According to GGA-PBEsol, Na2HCl (P4/mmm) has a formation energy from the elements of -0.96 eV/atom. At the optB88-vdW level, Zr₃Pd₂Cu intermetallic (Cmmm, #65) (on the lattice of Zr3Co2Cu) shows a mean density of states in a window of roughly ±0.2 eV centred on E_F of 1.085 states/eV per atom. At the r²SCAN level, Ge4RuP4 (P1) (remark: doubtful) shows an average electron effective mass of 0.25 m_0. At the r²SCAN level, Ni3Sb2 (Ibam) shows a mean density of states in a window of roughly ±0.2 eV centred on E_F of 0.468 states/eV per atom. According to MACE-MPA-0 (machine-learned potential), NaAu₅Zn intermetallic (I-4m2, #119) (remark: without LO-TO splitting) has a highest Γ-point phonon frequency of 176 cm-1. According to HSE, Pb₂CdSnSe₄ (lead cadmium tin selenide) (R3m, #160) has a formation energy from the elements of -0.55 eV/atom. According to rev-vdW-DF2, VPtS₂Te₂ (P2/m, #10) has a ⟨d⟩ from the V site to its 4 NNs of 2.374 Å. At the rev-vdW-DF2 level, MnN₂Se₂ (P-3m1, #164) shows a net magnetic moment μ of 0.53 Bohr magnetons per atom. According to r²SCAN, CaK2I4 (C2/m) (on the lattice of CaTl2I4) (remark: doubtful) has an average electron effective mass of 0.76 m_0. At the r²SCAN level, Sc3InGa2Al4P10 (C2) shows an average electron effective mass of 0.57 m_0. At the r²SCAN level, Cd₄BeSTe₄ (R3m, #160) shows a formation energy from the elements of -0.53 eV/atom. At the OFR2 level, Cr₅AlSi₄ (chromium aluminum silicide) (P4/mmm, #123) shows a mean density of states in a window of roughly ±0.2 eV centred on E_F of 0.665 states/eV per atom and a maximum atom-resolved spin moment of 2.269 μ_B.